First-principles data

CoBO<sub>3</sub> (space group R-3c, #167) | r2SCAN+U | K<sub>0</sub> 241 GPa
Cs<sub>2</sub>RbBiTe<sub>3</sub> (space group P2<sub>1</sub>3, #198) | r2SCAN+rVV10 | K<sub>0</sub> 10 GPa
Y<sub>2</sub>Ti<sub>3</sub>O<sub>9</sub> (space group P2<sub>1</sub>2<sub>1</sub>2<sub>1</sub>, #19) | r²SCAN | K<sub>0</sub> 168 GPa
InF<sub>2</sub> (space group Fm-3m, #225) | r2SCAN+rVV10 | K<sub>0</sub> 99 GPa
Sc<sub>2</sub>Zr<sub>3</sub>Pt<sub>3</sub> (space group P6<sub>3</sub>/mcm, #193) | r²SCAN | K<sub>0</sub> 136 GPa
Ta<sub>5</sub>C<sub>4</sub>S<sub>2</sub> (space group R-3m, #166) | r2SCAN+D4 | K<sub>0</sub> 114 GPa
Nb<sub>4</sub>CAs<sub>3</sub> (space group P6<sub>3</sub>/mmc, #194) | r²SCAN | K<sub>0</sub> 189 GPa
Ir<sub>2</sub>Te<sub>5</sub> (space group Pbcn, #60) | r2SCAN+rVV10 | K<sub>0</sub> 94 GPa